Computed values

At the DFT-LDA level, triclinic YInSiGeO7 [P1] (remark: doubtful: it includes the strain energy of another functional's geometry) shows a ΔE_mix vs. C2 YInGe2O7 and C2 YInSi2O7 of 6.362 meV per atom.